First-principles data

- wurtzite BP (P63mc), +3% uniaxial strain along [11-20], other dimensions held: r2SCANh computed bandgap 1.4 eV; vs measured: unstrained BP (F-43m): band gap 2.1 eV (indirect)
- tetragonal InScYN₃ (I4mm), ε_biax = +1.6% in the (001) plane: HSE06 hybrid DFT computed bandgap 1.8 eV
- rhombohedral AgLi₃Cl₄ (R3m), ε_biax = +1% in the (0001) plane: evGW@r2SCAN computed bandgap 6.0 eV
- trigonal Zr₂HfS₂Se₄ (P3m1), ε_biax = +1.5% in the (0001) plane: GLLB-SC computed bandgap 1.3 eV
- rhombohedral chromium sesquisulfide (R3̄c): DFT-LDA computed bandgap 0.5 eV; vs measured: Cr2S3 (phase not stated): band gap 0.9 eV
- cubic barium aluminum tantalate (Fm3̄m): WC computed bandgap 3.6 eV
- cubic SnHg₇ (Fm3̄m): HSE12 computed bandgap 0.0 eV
- cubic InNi₂ (Fd3̄m): N12-SX computed bandgap 0.0 eV